DFT results

Q: What does r2SCAN ΔSCF give for a W atom (bonded to 1 O at 1.99 Å and 10 W at 2.64 to 3.28 Å; 2.3 Å from the defect's centre; in the electrode's outer plane) at an O vacancy (1.8 Å into the monoclinic HfO2(010) from the electrode's outer plane) in a stack of sandwich of m-phase HfO2(010) between tungsten (110) slabs (oxygen content raised by 5.6 atoms per nm²) (remark: atoms' shifts narrowly missed their lab check; one small model of the interface)?
A: The W 4f7/2 CEBE (zero at EF, scale calibrated to one measured line) is 31.33 eV and the W 4f BE shift vs. the mean BE inside the defect-free electrode is 0.23 eV.

Q: What does PBEsol ΔSCF on r2SCAN+rVV10 geometries give for a W atom (in C10H24N3W; bonded to 3 N, and to 2 O of the surface) of the adsorbed product of the step O-H* + W(NtBu)2(NMe2)2 → O-W(NtBu)2(NMe2)* + HNMe2 on hydroxylated monoclinic HfO2(-111), with 2.3 terminal OH and 2.3 bridging OH per nm² (coverage 0.76 per nm²) (remark: its lab check passed, but had no case like this; its calibration, in a metal, may not carry over; the product may have lower forms; less sure for a transition metal in a compound)?
A: The W 4f7/2 core ionization energy (relative to the vacuum level of the surface with no adsorbate, calibrated using one experimental peak) is 38.39 eV.

Task: estimate the r2SCAN ΔSCF on r2SCAN+rVV10 geometries result for a surface W atom (bonded to O and 10 W, and to Zn of the adsorbate; 1.2 Å below the adsorbate-free surface's top heavy atom; one of 2 alike) beside the adsorbed product of the step ZnEt2 → ZnEt* + Et* on p(2×1)-O/W(110) (0.5 ML, threefold hollow) (surface coverage 0.88 nm⁻²) (remark: its lab check passed, but had no case like this; the product may have lower forms).
Answer: binding energy of the W 4f7/2 photoemission line (zero at the Fermi level, calibrated using one measured line) 31.38 eV, W 4f7/2 core-level shift with respect to the substrate line -0.02 eV, initial-state component of the W 4f7/2 binding energy shift with respect to the substrate line 0.14 eV and final-state relaxation term in BE(W 4f7/2) − BE(substrate W 4f7/2) -0.16 eV